Simulation summary

At the r2SCAN meta-GGA level, gallium arsenide (space group F-43m, no. 216) (one-dimensional strain normal to (111), laterally clamped) (remark: past the first instability in r2SCAN) shows a strain energy (at 15% tensile strain) of 177.1 meV/atom, a strain energy (at 16.5% tensile strain) of 204.2 meV/atom and a strain energy (at 18% tensile strain) of 230.5 meV/atom.

According to r2SCAN meta-GGA, an ordered alloy formed by replacing 1 out of every 4 Al atoms with Ga in aluminum nitride (space group P6₃mc, no. 186) (wurtzite-derived Al₃GaN₄ cell in P3m1, no net charge, (0001) planes fully occupied by gallium, shear loading along [-12-10] on (10-10), relaxed so that only the applied shear stress remains) has a strain energy (at 1.4% shear strain) of 0.9 meV/atom, a strain energy (at 3.5% shear strain) of 5.3 meV/atom, a strain energy (at 7% shear strain) of 20.9 meV/atom, a strain energy (at 10.5% shear strain) of 45.9 meV/atom, a strain energy (at 14% shear strain) of 79.3 meV/atom and a strain energy (at 17.5% shear strain) of 119.5 meV/atom.

At the r2SCAN meta-GGA level, an ordered alloy formed by replacing 1 out of every 16 C atoms with Ga in carbon (space group Fd-3m, no. 227) (cell formula C₁₅Ga, SG F-43m, charge 0, shear plane (111), shear direction [11-2], other σij = 0) shows a strain energy (at 1.4% shear strain) of 1.0 meV/atom, a strain energy (at 3.5% shear strain) of 6.5 meV/atom, a strain energy (at 7% shear strain) of 26.8 meV/atom, a strain energy (at 10.5% shear strain) of 61.2 meV/atom, a strain energy (at 14% shear strain) of 108.9 meV/atom and a strain energy (at 17.5% shear strain) of 168.4 meV/atom.

At the r2SCAN meta-GGA level, lithium tantalate (space group R3c, no. 161) (structure type LiNbO₃, compressive load ∥ [0001], other σij = 0) (remark: past the first instability in r2SCAN) shows a strain energy (at 14% compressive strain) of 162.1 meV/atom, a strain energy (at 16% compressive strain) of 213.7 meV/atom, a strain energy (at 18% compressive strain) of 272.9 meV/atom, a strain energy (at 20% compressive strain) of 339.4 meV/atom, a strain energy (at 22% compressive strain) of 412.7 meV/atom and a strain energy (at 24% compressive strain) of 492.4 meV/atom.

At the r2SCAN meta-GGA level, silicon nitride (space group P6₃/m, no. 176) (β-Si₃N₄-type phase, (10-10)[-12-10] slip system, shear with all other strains free to relax) (remark: past the peak, where the crystal may have given way) shows a strain energy (at 27.1% shear strain) of 284.6 meV/atom.

According to r2SCAN meta-GGA, alumina (space group R-3c, no. 167) (corundum lattice, compressive loading in the [2-1-10] direction, remaining stresses relaxed to zero) has a strain energy (at 12% compressive strain) of 168.2 meV/atom, a strain energy (at 13% compressive strain) of 194.5 meV/atom and a strain energy (at 14% compressive strain) of 219.1 meV/atom.

According to r2SCAN meta-GGA, an ordered alloy formed by replacing 1 out of every 8 Si atoms with Sn in silicon (space group Fd-3m, no. 227) (charge-neutral Si₇Sn cell with P-43m symmetry, under [111] uniaxial tensile stress, remaining stresses zero) has a strain energy (at 15% tensile strain) of 208.0 meV/atom, a strain energy (at 17.5% tensile strain) of 266.8 meV/atom, a strain energy (at 20% tensile strain) of 326.1 meV/atom and a strain energy (at 22.5% tensile strain) of 383.2 meV/atom.

According to r2SCAN meta-GGA, TaN (space group P-6m2) (WC-type structure, in compression along [0001], other stresses relaxed) has a strain energy (at 12% compressive strain) of 501.4 meV/atom, a strain energy (at 14% compressive strain) of 712.0 meV/atom, a strain energy (at 16% compressive strain) of 970.3 meV/atom, a strain energy (at 18% compressive strain) of 1281.7 meV/atom and a strain energy (at 20% compressive strain) of 1651.4 meV/atom.

At the r2SCAN meta-GGA level, molybdenum disilicide (space group I4/mmm, no. 139) (C11b crystal, compressed along [001], cell otherwise free to relax) shows a strain energy (at 12% compressive strain) of 429.2 meV/atom, a strain energy (at 14% compressive strain) of 609.6 meV/atom and a strain energy (at 16% compressive strain) of 826.6 meV/atom.

According to r2SCAN meta-GGA, Ga2O3 (space group C2/m) (β-gallia-type structure, axes b < c < a, β = 104°, in tension along [100], other stresses relaxed) has a strain energy (at 11.2% tensile strain) of 53.6 meV/atom and a strain energy (at 12.5% tensile strain) of 62.3 meV/atom.

At the r2SCAN meta-GGA level, an ordered alloy with Sn on 1 of 2 Ge sites in Ge (space group Fd-3m) (neutral GeSn cell of symmetry F-43m, in shear on (111) along [11-2], other stresses relaxed) shows a strain energy (at 1.4% shear strain) of 0.5 meV/atom, a strain energy (at 3.5% shear strain) of 3.2 meV/atom, a strain energy (at 7% shear strain) of 12.3 meV/atom, a strain energy (at 10.5% shear strain) of 26.5 meV/atom, a strain energy (at 14% shear strain) of 44.9 meV/atom and a strain energy (at 17.5% shear strain) of 66.7 meV/atom.

At the r2SCAN meta-GGA level, zirconium diboride (space group P6/mmm, no. 191) (structure type AlB₂, shear plane (0001), shear direction [1-100], other σij = 0) shows a strain energy (at 21% shear strain) of 312.7 meV/atom.

According to r2SCAN meta-GGA, niobium (space group Im-3m, no. 229) (under [100] uniaxial tensile stress) has a strain energy (at 1% tensile strain) of 0.9 meV/atom, a strain energy (at 2.5% tensile strain) of 5.6 meV/atom and a strain energy (at 5% tensile strain) of 21.2 meV/atom.

According to r2SCAN meta-GGA, Mo (space group Im-3m) (in biaxial tension in (100), equal strains in the plane, free along its normal) has a strain energy (at 9% biaxial strain) of 341.4 meV/atom, a strain energy (at 9.5% biaxial strain) of 371.1 meV/atom and a strain energy (at 10% biaxial strain) of 398.3 meV/atom.

At the r2SCAN meta-GGA level, NiSi (space group Pnma) (MnP-type structure, axes b < a < c, in shear on (100) along [010], other stresses relaxed) shows a strain energy (at 1.4% shear strain) of 1.0 meV/atom, a strain energy (at 3.5% shear strain) of 6.3 meV/atom, a strain energy (at 7% shear strain) of 25.0 meV/atom, a strain energy (at 10.5% shear strain) of 55.1 meV/atom, a strain energy (at 10.9% shear strain) of 59.4 meV/atom and a strain energy (at 11.4% shear strain) of 68.5 meV/atom.

At the r2SCAN meta-GGA level, silica (space group P3₁21, no. 152) (trigonal α-quartz lattice, stretched along [2-1-13], other strains unconstrained) (remark: the indices depend on the axes' setting, which may be turned 180° about c from the usual one) shows a strain energy (at 7.2% tensile strain) of 18.9 meV/atom, a strain energy (at 7.5% tensile strain) of 20.4 meV/atom, a strain energy (at 8.8% tensile strain) of 28.1 meV/atom, a strain energy (at 10% tensile strain) of 38.2 meV/atom, a strain energy (at 12.5% tensile strain) of 65.1 meV/atom and a strain energy (at 15% tensile strain) of 101.0 meV/atom.